With r²SCAN+rVV10, we obtain for a shorted capacitor of polar (Pca21) Hf0.5Zr0.5O2 (001) between Mo(110) electrodes (8 cation planes thick, ordered alloy, bcc Mo strained to fit the film, abrupt single-domain model, polarization counted from cubic fluorite, with 1/2 H added for each outermost cation at its top interface, polarized away from the top interface, at the interface that the polarization points away from) (remark: not checked against measurements) an areal density of H(film)–Mo(electrode) contacts of 10.1 per nm², a minimum d(H–Mo) across the interface (film H, electrode Mo) of 1.85 Å, an avg. contact length, film H to electrode Mo of 1.99 Å, an areal density of O(film)–Mo(electrode) contacts of 18.9 per nm², a minimum d(O–Mo) across the interface (film O, electrode Mo) of 2.08 Å and an avg. contact length, film O to electrode Mo of 2.20 Å.